First-principles data

Formula, Symmetry, System, Method, Computed energy gap [eV]
ordered Cd0.625Hg0.375S, "P3m1, #156", "ordering with P3m1 symmetry, 12% of pairs unlike", TPSSh, 0.95
BaCaAsH, "P63mc, #186", using the BaCaPH cell parameters, DD-RSH-CAM, 2.64
HfPt2S2Se4, "P3m1, #156", at p = 1 GPa, HSE12s, 0.49
CsY2TlSe4, "P-6m2, #187", -, DSH, 2.69